Task: estimate the DD-RSH-CAM result for a magnesium interstitial in wurtzite beryllium oxide in No. 186 (remark: the carriers may be the host's own; a lower state may be missing; the guest may have taken a host atom's site; the host's gap may be too wide; this method missed its lab check).
Answer: (2+/0) charge transition level above the VBM 7.95 eV and (2+/0) charge transition level below the CBM 3.72 eV

Q: What does r2SCAN with HSE06 band edges give for Au on Zr's site in HfZrO4 in P21 (an ordered alloy) (remark: spin-orbit coupling matters here, and is left out; less sure for a partly filled d or f shell; the host's gap may be too narrow)?
A: The (+/0) charge transition level above the VBM is 1.36 eV, the (+/0) charge transition level below the CBM is 4.35 eV, the (0/−) charge transition level above the VBM is 1.60 eV, the (0/−) charge transition level below the CBM is 4.10 eV, the (−/2−) charge transition level above the VBM is 2.95 eV and the (−/2−) charge transition level below the CBM is 2.75 eV.

Task: estimate the DD-RSH-CAM + a hydrogenic model with r2SCAN's band mass result for a sodium interstitial in c-boron phosphide (remark: a lower state may be missing; this method missed its lab check).
Answer: (+/0) charge transition level above the VBM 1.90 eV and (+/0) charge transition level below the CBM 0.06 eV

Task: estimate the DD-RSH-CAM result for Sn on P's site in zinc-blende AlP in F-43m (remark: a charge may not be stable; this method missed its lab check).
Answer: (2+/+) charge transition level above the VBM 0.21 eV and (2+/+) charge transition level below the CBM 2.28 eV

Task: estimate the DFT-HSE06 result for a complex of substitutional nitrogen on the oxygen site and substitutional lithium on the zinc site in monoclinic IGZO in No. 10 (with its cations ordered, in its lowest form at each charge) (remark: the pair may not be bound; not checked against measurements).
Answer: (−/2−) charge transition level above the VBM 2.90 eV, pressure dependence of the (-1/-2) level above E_V, d(E_T − E_V)/dP -7 meV/GPa and pressure coefficient of E_C − ε(-1/-2) 30 meV/GPa

Q: What does DD-RSH-CAM give for an aluminum interstitial in fluorite ceria (remark: r2SCAN misplaces the host's 4f levels; a lower state may be missing; this method missed its lab check)?
A: The (3+/2+) charge transition level above the VBM is 3.33 eV and the (3+/2+) charge transition level below the CBM is 1.81 eV.

Q: What does DFT-r2SCAN give for substitutional antimony on the silicon site in beta-silicon nitride (net spin 1 μB at charge 0 and 0 μB at charge -1, in a metastable form at charge 0) (remark: it has rearranged away from the named sites; one charge is never the lowest (negative U); this method missed its lab check)?
A: The (0/−) charge transition level above the VBM is 1.16 eV and the (0/−) charge transition level below the CBM is 3.83 eV.

Q: What does DFT-HSE06 give for a complex of a monovacancy and indium at a substitutional site in silicon (in its lowest form at each charge)?
A: The (+/0) charge transition level above the VBM is 0.39 eV, the pressure dependence of the (+1/0) level above E_V, d(E_T − E_V)/dP is -3 meV/GPa and the pressure coefficient of E_C − ε(+1/0) is -15 meV/GPa.

Task: estimate the DFT-HSE06 result for substitutional Mn on the Hf site in freestanding 1T-HfSe2 monolayer (remark: such values missed their lab check).
Answer: (0/−) charge transition level above the VBM 0.43 eV, (0/−) charge transition level below the CBM 0.93 eV, vacuum-referenced (0/-1) charge transition level -5.70 eV, (−/2−) charge transition level above the VBM 0.99 eV, (−/2−) charge transition level below the CBM 0.37 eV and vacuum-referenced (-1/-2) charge transition level -5.15 eV

Q: What does DD-RSH-CAM give for substitutional carbon on the oxygen site in tetragonal hafnium oxide (remark: an unsure finite-size correction)?
A: The (6+/2−) charge transition level above the VBM is 4.13 eV and the (6+/2−) charge transition level below the CBM is 3.19 eV.

Q: What does DFT-HSE06 give for substitutional ruthenium on the aluminum site in aluminum nitride (net spin 2 μB at charge -1 and 3 μB at charge -2) (remark: the spin is unsure)?
A: The (−/2−) charge transition level above the VBM is 4.28 eV and the (−/2−) charge transition level below the CBM is 1.32 eV.

Task: estimate the DFT-HSE06 result for substitutional phosphorus on the nitrogen site in hexagonal boron nitride (remark: the host's gap may be too narrow).
Answer: (+/0) charge transition level above the VBM 0.49 eV, (+/0) charge transition level below the CBM 5.02 eV, (0/−) charge transition level above the VBM 4.91 eV and (0/−) charge transition level below the CBM 0.61 eV

Task: estimate the DFT-HSE06 result for substitutional bromine on the oxygen site in cubic indium oxide (in its lowest form at each charge) (remark: not checked against measurements).
Answer: (2+/+) charge transition level above the VBM 0.37 eV, pressure dependence of the (+2/+1) level above E_V, d(E_T − E_V)/dP -9 meV/GPa and pressure coefficient of E_C − ε(+2/+1) 46 meV/GPa

Task: estimate the DD-r2SCAN result for a complex of a fluorine interstitial and substitutional fluorine on the oxygen site in α-quartz silica in No. 154 (in its lowest form at each charge) (remark: the pair may not be bound; not checked against measurements).
Answer: (0/2−) charge transition level above the VBM 9.01 eV, pressure dependence of the (0/-2) level above E_V, d(E_T − E_V)/dP -35 meV/GPa and pressure coefficient of E_C − ε(0/-2) 164 meV/GPa

Task: estimate the DFT-HSE06 result for substitutional antimony on the nitrogen site in gallium nitride (in its lowest form at each charge) (remark: not checked against measurements).
Answer: (+/0) charge transition level above the VBM 1.01 eV, pressure dependence of the (+1/0) level above E_V, d(E_T − E_V)/dP 4 meV/GPa and pressure coefficient of E_C − ε(+1/0) 34 meV/GPa

Task: estimate the DFT-HSE06 result for substitutional indium on the tin site in rutile tin dioxide in No. 136 (in its lowest form at each charge) (remark: not checked against measurements).
Answer: (0/−) charge transition level above the VBM 0.53 eV, pressure dependence of the (0/-1) level above E_V, d(E_T − E_V)/dP -5 meV/GPa and pressure coefficient of E_C − ε(0/-1) 60 meV/GPa

Q: What does dielectric-dependent range-separated hybrid r2SCAN give for vanadium on S's site in free-standing monolayer 2H-WS2 (remark: such values missed their lab check)?
A: The (+/0) charge transition level above the VBM is 0.82 eV, the (+/0) charge transition level below the CBM is 2.11 eV, the vacuum-referenced (+1/0) charge transition level is -5.61 eV, the (0/−) charge transition level above the VBM is 2.21 eV, the (0/−) charge transition level below the CBM is 0.71 eV and the vacuum-referenced (0/-1) charge transition level is -4.22 eV.

Task: estimate the DFT-r2SCAN result for an extra Co atom in hydrogenated amorphous silicon carbonitride (SiCN:H) with 39% H (mean over cells' lowest sites) (remark: not checked against measurements; the glass is a bond-switching model; charge or spin leaves the guest in some cells; inside a band).
Answer: (3+/2+) charge transition level above the VBM -1.21 eV

Q: What does DFT-r2SCAN give for a complex of a fluorine interstitial and substitutional fluorine on the oxygen site in monoclinic zirconia (in its lowest form at each charge) (remark: one charge would lose its carrier to a band; not checked against measurements)?
A: The (0/−) charge transition level above the VBM is 4.29 eV, the pressure dependence of the (0/-1) level above E_V, d(E_T − E_V)/dP is 15 meV/GPa and the pressure coefficient of E_C − ε(0/-1) is -15 meV/GPa.

Q: What does rev-vdW-DF2 give for substitutional Mn on the Hf site in freestanding 1T-HfS2 monolayer (remark: such values missed their lab check)?
A: The (0/−) charge transition level above the VBM is 1.05 eV, the (0/−) charge transition level below the CBM is 0.17 eV, the vacuum-referenced (0/-1) charge transition level is -5.47 eV, the (−/2−) charge transition level above the VBM is 1.67 eV, the (−/2−) charge transition level below the CBM is -0.45 eV and the vacuum-referenced (-1/-2) charge transition level is -4.85 eV.

Task: estimate the r2SCAN+rVV10 + SOC result for substitutional H on the Se site in freestanding 1T-PtSe2 monolayer (remark: such values missed their lab check).
Answer: (+/0) charge transition level above the VBM 0.19 eV, (+/0) charge transition level below the CBM 1.21 eV, vacuum-referenced (+1/0) charge transition level -5.56 eV, (0/−) charge transition level above the VBM 1.04 eV, (0/−) charge transition level below the CBM 0.36 eV and vacuum-referenced (0/-1) charge transition level -4.72 eV

Task: estimate the HISS result for substitutional tungsten on the gallium site in gallium phosphide (net spin 1 μB at charge 0 and 0 μB at charge -1) (remark: this method missed its lab check).
Answer: (0/−) charge transition level above the VBM 1.84 eV and (0/−) charge transition level below the CBM 0.70 eV

Q: What does DD-r2SCAN give for a complex of substitutional oxygen on the arsenic site and substitutional copper on the gallium site in gallium arsenide (in its lowest form at each charge)?
A: The (0/−) charge transition level above the VBM is 0.26 eV, the pressure dependence of the (0/-1) level above E_V, d(E_T − E_V)/dP is -4 meV/GPa and the pressure coefficient of E_C − ε(0/-1) is 117 meV/GPa.

Q: What does DD-r2SCAN give for an oxygen monovacancy in β-gallium oxide (on the O site with 3 Ga neighbours at a mean 1.91 Å, net spin 1 μB at charge +1 and 0 μB at charge 0, in a metastable form at charge 0) (remark: one charge is never the lowest (negative U))?
A: The (+/0) charge transition level above the VBM is 3.64 eV and the (+/0) charge transition level below the CBM is 1.90 eV.